* bismuth scandium zirconium oxide Bi₁₅ScZr₁₆O₅₆ (R3̄m, No. 166): r2SCAN net magnetization 0.00 Bohr magnetons per atom
* Nb3W5 (Im-3m): r2SCAN net magnetization 0.00 Bohr magnetons per atom
* Sr₂₄Sb₈(BSeO₂)(BO₃)₇ (Amm2, No. 38): r2SCANh net magnetization 0.00 Bohr magnetons per atom
* CaTm2O4 (Cmcm): r2SCAN (remark: 4f moments left out) net magnetization 0.00 Bohr magnetons per atom
* Li₂Pt intermetallic (P6/mmm, No. 191): r2SCAN net magnetization 0.00 Bohr magnetons per atom
* Ti2Ga3 (P4/m): r2SCAN net magnetization 0.00 Bohr magnetons per atom
* NiAuBi2 (P-3m1): r2SCAN net magnetization 0.00 Bohr magnetons per atom
* Cu₂ZnSnTe₂Se₂ (C2, No. 5): HSE06+D3 net magnetization 0.00 Bohr magnetons per atom
* Sc₃Au₂Hg₃ intermetallic (P6̄2m, No. 189): r2SCAN net magnetization 0.00 Bohr magnetons per atom
* Heusler Pd₂ZrSn: r2SCAN net magnetization 0.00 Bohr magnetons per atom
* Cu₂Al₂SeS₃ (C2, No. 5): r2SCAN net magnetization 0.00 Bohr magnetons per atom
* MnPd₄Al₃ intermetallic (R3̄m, No. 166): r2SCAN net magnetization 0.55 Bohr magnetons per atom
* calcium tin nitride Ca₄SnN₄ (P1̄, No. 2): HSE06 net magnetization 0.00 Bohr magnetons per atom
* MgSb₂Te₄ (R3̄m, No. 166): r2SCAN+rVV10 net magnetization 0.00 Bohr magnetons per atom
* Ba₂Ni₂Ga intermetallic (R3̄m, No. 166): r2SCAN+rVV10 (remark: the magnetic order is undecided) net magnetization 0.19 Bohr magnetons per atom
* MnIr₇ intermetallic (Fm3̄m, No. 225): r2SCAN net magnetization 0.00 Bohr magnetons per atom